Calculated properties

Crystal & Case & Functional & Remark & Result \\
\hline
adsorbate-free Co(0001) & C atom (in CH3Al; bonded to 3 H and Al) of reacted AlMe3 (split into CH3Al (on Co) and 2 × CH3 (on Co)), at a coverage of 1.19/nm² & RPBE ΔSCF on r2SCAN+rVV10 geometries & its lab check passed, but had no case like this; other products may be lower; the hole is probably overscreened in this small cell & C 1s BE (vs. E$_F$, one-point calibration to experiment) 283.85 eV \\
aqueous Si-N bond scission in Si(NH$_2$)$_3$-NH$_2$ (a cluster representing silicon nitride) by HF in the presence of H$_3$O⁺ & 3 additional explicit water molecules, 1 M preassociated etchant, associative pathway & r2SCAN-D4/SMD//B3LYP-D4 & this method missed its lab check & G(reactant complex) − G(separated reactants) at 25 °C -49.2 kJ mol⁻¹; free energy of the Si–O bond-forming transition state TS1 relative to the isolated reactants at 25 °C -37.7 kJ mol⁻¹; Gibbs free energy at 25 °C of adduct intermediate Int1 referenced to the infinitely separated reactants -83.6 kJ mol⁻¹; relative Gibbs energy of TS2 (hydrogen transfer, 25 °C, separated reactants as zero) -75.1 kJ mol⁻¹; G$_{rel}$ of intermediate 2 (adduct, 25 °C, reference: reactants at infinite separation) -108.6 kJ mol⁻¹; G(TS3, 2 H transfers) − ΣG(isolated reactants) at 25 °C -102.3 kJ mol⁻¹ \\
low-density a-InGaZnO$_4$ (ρ = 4.75 g/cm³) & In atom (bonded to 4 O and 1 H; to 5 O without the defect; 2.23 Å from the defect) at an O vacancy holding one H (charge -1; as H on metal; the missing O was bonded to 2 In and 1 Ga; nearest metals Ga at 1.8 Å, In at 2.2 Å, Zn at 2.7 Å, Ga at 3.0 Å and In at 3.2 Å) & r²SCAN & not checked against measurements; a learned potential made the glass; it may ionize in a larger cell; metals trap two of the electrons, and in HSE06 such forms are almost never as stable as charge +1; without the cell's charged background, about 0.2 eV higher per unit of positive charge; with the core hole its sign may differ & ΔE$_B$(In 1s, initial state) with respect to the pristine-film In average 0.21 eV; In 1s binding energy shift without final-state effects, relative to the same atom in the absence of the defect 0.53 eV \\
monoclinic (P21/c) ZrO2 with Tb on 6.25% of the cation sites and compensating vacancies on 1.56% of the O sites & stress-free, one quasi-random Zr30Tb2O63 cell & r²SCAN & not checked against measurements & min(a$_{pc}$, b$_{pc}$, c$_{pc}$) 5.191 angstrom; intermediate edge length of the pseudocubic cell 5.232 angstrom; longest edge of the pseudocubic cell 5.359 angstrom \\
amorphous Al$_2$O$_3$ with 7.2 OH/nm² & reaction O-H* + Hf(OiPr)4 → O-Hf(OiPr)3* + iPrOH (Hf(OiPr)4 = tetraisopropoxohafnium), in-plane cell area 2.22 nm², pressure of the gas 10 Pa & transition-state theory on HSE06-D3(BJ)//r2SCAN+rVV10 & not checked against measurements; an upper limit; one patch of a glass that a learned potential made; the slab has a lower form & Arrhenius activation energy for desorption of the gaseous product at 250 °C 0.59 eV; decadic logarithm of the rate constant for release of the gaseous product from the surface in s⁻¹ at 250 °C 12.3 \\
the gas-phase dissociative electron attachment e⁻ + Os(OH)4 → Os(OH)3⁻ + OH & - & ωB97M-V//ωB97X-D3(BJ) & not checked against measurements; a ground state's spin is unsure & thermochemical reaction threshold ΔE(0 K) 1.96 eV \\
amorphous In-Ga-Zn oxide (In:Ga:Zn = 1:1:4) & O atom (of a hydroxyl; neighbours Zn at 2.01 Å (which has 5 O), Zn at 2.05 Å (4 O), Zn at 2.12 Å (5 O); H at 0.976 Å; 0.98 Å from the defect) at an O vacancy holding two H (charge +2; as one H on metal and a hydroxyl; the missing O was bonded to 4 Zn; nearest metals Zn at 2.0 Å, Zn at 2.3 Å, Zn at 2.3 Å, Zn at 2.3 Å and Zn at 3.5 Å) & r²SCAN & not checked against measurements; a learned potential made the glass; without the cell's charged background, about 0.2 eV higher per unit of positive charge; with the core hole its sign may differ & ΔE$_B$(O 1s, initial state) with respect to the pristine-film O average 0.97 eV; O 1s binding energy shift without final-state effects, relative to the same atom in the absence of the defect 1.31 eV \\
elementary step CH$_3$CO* → CH$_3$C* + O* at the Al/Co-terminated (110) surface of CoAl & - & rev-vdW-DF2 & - & d(C–O) at the transition state for the bond being cleaved 1.72 angstrom; transition-state imaginary-mode wavenumber with immobile slab atoms, sign dropped 442 cm^-1; total net Bader charge of the adsorbed species in the TS geometry -1.49 e; ZPE(TS) − ZPE(reactant state) -0.05 eV \\
complex of one Hf-site Y dopant and one O vacancy at the (011)-oriented head-to-tail 90° domain wall of polar orthorhombic Hf$_{0.5}$Zr$_{0.5}$O$_2$ (Pca21) & a twin that exchanges b and c, by the operation (a,c,b), cations ordered in planes that alternate along a, charge +1, defect at (0, 0, 0) and (0.25, -0.25, -0.25) of the non-polar parent's cell, 3-fold O site, one defect per 75 Å² of wall & PBEsol on r2SCAN+rVV10 geometries & not checked against measurements; the periodic cell distorts the wall's potential step; the wall slides freely from some places; uncorrected for its images' field, which can attract the wall & defect binding energy at the domain wall, where positive values favour binding 0.599 eV \\
Ta substituting for Al at the Σ3 (112)[1-10] symmetric tilt grain boundary in CsCl-type RuAl & 1.15 solute atoms per nm² & r²SCAN & not checked against measurements & minimum E$_{seg}$ with respect to an equivalent bulk RuAl site (negative if bound) -0.13 eV \\
reaction of adsorbed MoF$_6$ with adsorbed SiH$_3$ to form adsorbed MoF$_5$ and SiH$_3$F on Mo(110) & - & harmonic transition-state theory on rev-vdW-DF2 & this method missed its lab check on barriers; an adsorbed state has a lower form, perhaps behind a barrier; only an estimate, as no saddle converged & log10 of the forward rate constant in site⁻¹ s⁻¹ at 200 °C and unit coverages -1.0; log10 of the forward rate constant in site⁻¹ s⁻¹ at 300 °C and unit coverages 1.3; log10 of the forward rate constant in site⁻¹ s⁻¹ at 400 °C and unit coverages 3.0 \\
non-crystalline Ga-Zn oxide of metal composition Ga:Zn = 1:2 & Ga atom (bonded to 4 O; 3.02 Å from the defect) at interstitial H (charge -1; as a hydroxyl; nearest metals Zn at 2.4 Å, Ga at 2.4 Å, Zn at 2.4 Å, Zn at 2.7 Å and Zn at 2.7 Å) & r²SCAN & such values missed their lab check; a learned potential made the glass; metals trap two of the electrons, and in HSE06 such forms are almost never as stable as charge +1 & ⁷¹Ga quadrupole coupling constant (C_Q) -18.0 MHz; asymmetry parameter of the nuclear quadrupole interaction 0.71 \\